Computed values

r2SCAN+rVV10 gives C$_{2}$H$_{6}$ adsorbed at the bare (10$\bar{1}$0) facet of AlN (coverage 1.08 per nm², intact) an E$_{def}$,surf of 0.03 eV, a ΔE$_{def}$ of the adsorbate of 0.10 eV, an interaction energy between the distorted adsorbate and distorted surface of -0.64 eV and a non-local van der Waals contribution to the adsorption energy of -0.21 eV.
r2SCAN with HSE06 band edges gives interstitial Au (Au$_{\mathrm{i}}$) in Ga$_{7}$AlAs$_{8}$ (F$\bar{4}$3m) (an ordered alloy, with the pure elements as reservoirs) (remark: a lower state may be missing; not checked against measurements) a formation energy ΔE$_{f}$ with the Fermi level at the center of the bandgap of 2.48 eV and a most stable charge state with the Fermi level at midgap of 1 e.
HSE06 on r2SCAN+rVV10 geometries predicts that a free-standing (110) slab of tetragonal (P42/nmc) HfO$_{2}$ with 8 cation layers (indexed on a 3.6 × 3.6 × 5.2 Å cell, with 2 × (O replaced by 2 F) on each face per 26 Å² cell) (remark: not checked against measurements; the bare film is only metastable; it may have no barrier to the lower form; only metastable) has an E$_{sub}$ per substitution of 2 F for one O on the pristine slab, using HF and producing H$_{2}$O (negative when energetically favoured) of -2.584 eV and an ionisation potential shift relative to the clean slab (measured from the bulk valence band maximum, averaged over the two faces) of 0.06 eV.
r2SCAN gives interstitial N (N$_{\mathrm{i}}$) in monoclinic ZrO$_{2}$ (net spin 1 μB at charge +2 and 0 μB at charge +1) (remark: other motions may carry the capture; from an extrapolated curve; such barriers missed their lab check, and real ones can be far lower) a Marcus electron-capture barrier, q = +2 of 0.16 eV.
r2SCAN+rVV10 gives initially bare rutile SnO2(110), after replacing 4.7 O per nm² by S (1.29 nm² cell) (remark: from a provisional projection; sensitive to the slab's thickness) a mean ICOHP in the starting surface of the tin–oxygen back bonds that remain intact, surface Sn subsequently bonded to 1 added S of -4.31 eV and an ICOHP_avg,after of retained Sn–O back bonds for surface Sn coordinated by 1 added S of -4.37 eV.
r2SCAN predicts that an extra Ir atom in organosilicate glass (SiCOH) with one methyl group to three Si (charge 0, mean over cells' lowest sites) (remark: not checked against measurements; the glass is a bond-switching model) has an E$_{sol}$ vs. bulk Ir of 3.90 eV and a solution energy relative to an isolated Ir atom of -3.21 eV.
HSE06-D3(BJ) on r2SCAN+rVV10 geometries gives a bilayer of α-In2Se3-type Al2Se3 (fourfold side down) in AbBcA AcCbA stacking (sites lettered from the bottom, anions in capitals) (remark: not checked against measurements; sensitive to the layer spacing, which this method didn't relax) a relative energy with respect to AbBcA BaAcB stacking of 106.05 meV per unit cell.
HSE06 gives Mo on Ge's site in Ge4SeS3 (P-1) (an ordered alloy, on the 2i site with 3 S neighbours at a mean 2.44 Å, with the pure elements as reservoirs) (remark: a hybrid suits this metal reservoir poorly; not checked against measurements) a formation energy ΔE$_{f}$ with the Fermi level at the center of the bandgap of 0.67 eV, a most stable charge state with the Fermi level at midgap of 0.00 e, a formation energy (charge +1, Fermi level at VBM) of -0.11 eV, a formation energy (charge 0, Fermi level at VBM) of 0.67 eV, a formation energy (charge -1, Fermi level at VBM) of 1.84 eV and a formation energy (charge -2, Fermi level at VBM) of 3.22 eV.
HSE06 predicts that the Cl–S complex (Cl$_{\mathrm{i}}$–S$_{\mathrm{Si}}$) in diamond cubic Si (Fd$\bar{3}$m) (in its lowest form at each charge) has a donor level (+1/0) above E$_{v}$ of 0.97 eV, a pressure coefficient of the (+1/0) charge transition level with respect to the valence band edge of 19 meV/GPa and a pressure coefficient of the energy separation from the (+1/0) level up to the CBM of -37 meV/GPa.
RPBE predicts that a single Si adatom on bare WC(0001), ending in W (remark: the same calculation in r2SCAN+rVV10 missed its lab check on barriers) has an E$_{d}$ (hopping, easiest direction) of 0.395 eV.
r2SCAN+rVV10 predicts that an O atom (bonded to H and C, and to Ti of the surface) of intact adsorbed BuOH on hydroxylated anatase TiO$_{2}$(001) surface (4.7 terminal OH/nm²) (coverage 0.78 per nm²) (remark: the real surface's full reconstruction is left out) has a d_O-H of 0.96 angstrom, a d_O-C of 1.45 angstrom, an adsorbate–surface O–Ti bond length of 2.16 angstrom and a height relative to the topmost heavy atom of the surface before adsorption of 0.6 angstrom.
DD-RSH-CAM predicts that a Re dopant on a Mg site (ReMg) in MgZn$_{3}$Se$_{4}$ (P$\bar{4}$3m) (an ordered alloy) has a d$_{min}$(Re–Se), q = +3 of 2.34 angstrom, a Re dopant offset from the lattice site at q = +3 of 0.04 angstrom, a d$_{min}$(Re–Se), q = +2 of 2.38 angstrom, a Re dopant offset from the lattice site at q = +2 of 0.02 angstrom, a d$_{min}$(Re–Se), q = +1 of 2.42 angstrom and a Re dopant offset from the lattice site at q = +1 of 0.01 angstrom.
r2SCAN-D4/SMD//B3LYP-D4 with no outer waters predicts that the aqueous conversion of [VOF(OH)2(H2O)]⁻ (distorted trigonal bipyramidal, doublet) to [VOF(OH)2]⁻ (tetrahedral, doublet) (balanced by liquid water) (remark: not checked against measurements) has a standard-state Gibbs free energy change (25 °C) of 18.0 kJ mol⁻¹.
LAK on r2SCAN geometries gives an O atom (bonded to 4 In; 3.02 Å from the defect) at an O vacancy (charge 0; the missing O was bonded to 4 In; nearest metals In at 2.0 Å, In at 2.2 Å, In at 2.5 Å, In at 2.5 Å and In at 3.4 Å) in a-In$_{2}$O$_{3}$ (remark: such values missed their lab check; a learned potential made the glass; it may ionize in a larger cell; the sign means little, as η is near 1) an electric quadrupole coupling constant C_Q of the O-17 nucleus of -1.88 MHz.
LAK on r2SCAN geometries gives an O atom (bonded to 2 In and 2 Zn; 2.83 Å from the defect) at an O vacancy holding one H (charge +1; as H on metal; the missing O was bonded to 1 In and 3 Zn; nearest metals Zn at 2.1 Å, Zn at 2.2 Å, Zn at 2.4 Å, In at 2.4 Å and Zn at 3.1 Å) in a-InZnO (In:Zn = 1:5) (remark: such values missed their lab check; a learned potential made the glass) an electric quadrupole coupling constant C_Q of the O-17 nucleus of 1.39 MHz.
HISS predicts that near-interface O vacancy in HfSiO$_{4}$/Si(001) (7.1 Å into the amorphous HfSiO4 from interface 1, the upper (001) face of Si against HfSiO4, at a site bonded to 2 Hf + 1 Si) (remark: one site in one model; one charge is only metastable; a nearby site is lower; a lower state of another sort isn't counted; not converged with the cell's size; a lower structure may be missing; the same calculation in HSE06 missed its lab check) has a defect level (+2/+1) above E$_{V}$ of silicon of 2.11 eV.
transition-state theory on HSE06-D3(BJ)//r2SCAN+rVV10 with a ωB97M-V cluster correction gives the reaction N-H* + Sn(tBu)(NMe2)3 → N-Sn(tBu)(NMe2)2* + HNMe2 (first ligand exchange) on β-Si$_{3}$N$_{4}$(0001) with respective NH$_{2}$ and NH surface densities of 6.0 and 6.0 nm⁻² (1.50 nm² cell) (remark: r2SCAN+rVV10 missed its lab check on barriers) a log10(k/s⁻¹) from the adsorbed state at 100 °C of -4.2, a log10(k/s⁻¹) from the adsorbed state at 200 °C of -0.6, a log10(k/s⁻¹) from the adsorbed state at 300 °C of 1.8 and a log10(k/s⁻¹) from the adsorbed state at 400 °C of 3.4.
rev-vdW-DF2 gives CH$_{3}$CH$_{2}$CHCH$_{2}$ on the (100) surface of rhodium a shortest adsorbate-to-substrate C–Rh bond distance of 2.13 angstrom and a maximum C-C bond length within the adsorbate of 1.52 angstrom.
HSE06 ΔSCF on r2SCAN geometries predicts that an O atom (neighbours Ga at 1.85 Å (which has 4 O), Ga at 1.88 Å (5 O), In at 2.00 Å (5 O); 2.44 Å from the defect) at interstitial H (charge -1; as H on metal; nearest metals Ga at 1.8 Å, In at 2.1 Å, In at 2.3 Å, In at 3.0 Å and Ga at 3.3 Å) in a-InGaO (In:Ga = 1:1) (remark: not checked against measurements; a learned potential made the glass; usually not the lowest form at this charge; without the cell's charged background, about 0.2 eV higher per unit of positive charge) has an O 1s XPS binding energy shift vs. the mean over O atoms in the defect-free film of -0.56 eV.
r2SCAN predicts that an O vacancy near the interface of amorphous SiO2 on β-Ga2O3(-201) (5.1 Å into the amorphous SiO2 from interface 1, total charge 0, reaction: Si-Si + H2 → Si-H + H-Si) (remark: one path at one site in one model; the reactants have a lower arrangement; not checked against measurements) has an IS energy referenced to the separated reactants, neutral site and gas-phase H$_{2}$ of 0.47 eV.
r2SCAN ΔSCF on r2SCAN+rVV10 geometries gives a surface Ti atom (bonded to 7 Si, and to O of the adsorbate; level with the adsorbate-free surface's top heavy atom; one of 2 alike) beside intact adsorbed Mo(CO)6 on pristine (001) facet of C54-type TiSi$_{2}$ (coverage 0.64 per nm²) (remark: its lab check passed, but had no case like this; the thin slab distorts; the surface is metastable, as it has a lower form; its calibration, in a metal, may not carry over; at best metastable, as a reacted form is lower) a Ti 2p3/2 core-level binding energy relative to E$_{F}$ (calibrated against one experimental peak) of 454.02 eV.
PBEsol predicts that AlN:P (wurtzite, 2.08% of anion sites substituted) (stress-free, Al48PN47 cell, uniform polarization reversal through the layered hexagonal structure) (remark: the same calculation in r2SCAN+rVV10 missed its lab check; real films switch at far lower fields) has an intrinsic E$_{c}$ from the steepest slope of the path (forward) of 28.1 MV/cm and a backward intrinsic coercive field (maximum-slope estimate from the switching path) of 28.1 MV/cm.
r2SCAN+rVV10 gives the reaction Si-O + CH3OH → Si-OCH3 + H-O of one molecule with one Si-O bond in borophosphosilicate glass with a 3:2:14 molar ratio of boron to phosphorus to silicon (model composition Si$_{28}$B$_{6}$P$_{4}$O$_{75}$) (at one 1.6 Å bond picked as typical, with the attacked Si bonded to 4 O, and the leaving O to 2 Si at an angle of 138° to the bond, in the product) (remark: the glass is a bond-switching model) a Bader charge on the attacked Si atom of 3.25 e, a Bader charge on the leaving O atom of -1.51 e, a Bader charge on the O atom of the molecule of -1.39 e and a Bader charge q(H) of the transferred atom of 0.70 e.
harmonic transition-state theory on rev-vdW-DF2 predicts that H$_{2}$O(a) → OH(a) + H(a) on Ru(10$\bar{1}$5) precovered with 1.2 2,3-dimethylbutadiene/nm² (1.69 nm² cell, dmbd: 2,3-dimethylbutadiene) (remark: this method missed its lab check on clean surfaces' barriers; any barrier to entering the layer is left out) has a log₁₀ of the reaction probability per gas-surface collision at 300 °C, without blocking by the layer of 0.0.
harmonic transition-state theory on optB88-vdW//rev-vdW-DF2 gives the reaction Mo((CH3)3CN)2Cl2* → Mo((CH3)3CN)Cl2* + (CH3)3CN* on Mo(110) precovered with 14.3 Zn per nm² (1.75 nm² cell) (remark: the same calculation in rev-vdW-DF2 missed its lab check on clean surfaces' barriers; the barrier may be far too high, as the top wasn't joined to the reactant; no saddle, as the path falls straight to the products; may be too fast, as any rise to the separated fragments isn't counted) a reactive sticking coefficient at 300 °C (log10) of -2.8.
PW6B95-D3(BJ)//ωB97X-D3(BJ) gives the gas-phase ligand exchange Rh(hfac)(CO)2 + Si2H6 → RhH(CO)2 + CF3C(O)CHC(CF3)OSiH2SiH3 (hfac: hexafluoroacetylacetonate) (remark: not checked against measurements) a relative enthalpy ΔH of the singlet TS in step 2 of 2 at 298 K (separated reactants as zero) of 104.1 kJ mol⁻¹.
r2SCAN predicts that an O atom (bonded to 4 In at 2.08 to 2.59 Å) in a-InZnO (In:Zn = 1:1) (defect-free, quenched sample 5) (remark: such values missed their lab check; a learned potential made the glass) has an electric quadrupole coupling constant C_Q of the O-17 nucleus of 2.66 MHz and a quadrupole asymmetry parameter η of 0.86.
LAK on r2SCAN geometries gives a Ga atom (bonded to 4 O; 2.04 Å from the defect) at an O vacancy (charge +2; the missing O was bonded to 1 In, 1 Ga and 2 Zn; nearest metals Zn at 1.9 Å, Ga at 2.0 Å, Zn at 2.4 Å, In at 2.5 Å and Ga at 3.2 Å) in a-InGaZnO$_{4}$ (remark: such values missed their lab check; a learned potential made the glass) a nuclear quadrupole coupling constant C_Q of ⁷¹Ga of 30.9 MHz.
rev-vdW-DF2 gives the reaction Al(CH3CH(CH2)CH3)(EtCp)* → Al(EtCp)* + CH3CH(CH2)CH3* on Al-terminated RuAl(100) a d(Al–C) at the transition state for the bond being cleaved of 2.44 angstrom, a TS imaginary mode frequency with a frozen slab (absolute value) of 90 cm^-1, a net charge on the adsorbate at the saddle point (Bader partitioning) of -0.93 e and a ΔE$_{ZPE}$‡ for the forward reaction of 0.01 eV.
HSE06 ΔSCF on r2SCAN+rVV10 geometries predicts that a C atom (in C2H5Zn; bonded to 2 H, C and Zn) of the adsorbed product of the step ZnEt2 → ZnEt* + Et* on bare InP (110) substrate (coverage 0.68 per nm²) (remark: its lab check passed, but had no case like this; the product may have lower forms) has a binding energy E$_{b}$ of the carbon 1s level with respect to the vacuum level of the surface without adsorbates (calibrated to one measured line) of 288.82 eV.
PBEsol predicts that a 6-atom Cu cluster on bare IrO2(110) (lowest form found, unreacted with the surface) (remark: the same calculation in r2SCAN+rVV10 missed its lab check; may include a change of the surface itself; the thin slab distorts) has an energy per atom to break the cluster up completely into isolated adatoms on the surface of 0.50 eV and an energy required to detach a single atom from the cluster onto the bare surface as an isolated adatom of 0.39 eV.
r2SCAN with a full core hole predicts that a hydroxyl's O at interstitial H (charge +1) in amorphous mixed oxide of indium, gallium and zinc in the atomic proportions 5:1:3 (remark: such values missed their lab check; a learned potential made the glass; some sites aren't minima in HSE06; some sites include a lasting rearrangement of the glass) has a 25-site average of the O K-edge NEXAFS centroid shift with respect to the same atom in the defect-free cell of 1.03 eV, an O K-edge absorption centroid shift relative to the same atom without the defect, minimum over 25 sites of 0.31 eV, a shift in the centre of gravity of the O K-edge absorption with respect to the same atom in the absence of the defect, maximum across 25 sites of 1.46 eV, a spread (1 s.d.) of the shift in the centre of gravity of the O K-edge absorption among 25 sites of 0.25 eV, a defect-induced shift of the O K-edge XANES centroid for the same atom (mean of the 8 sites with 2 In + 1 Zn coordination) of 0.81 eV and an O K-edge XAS centroid shift versus the same atom in the defect-free cell, averaged over 7 sites with 3 In neighbours of 1.17 eV.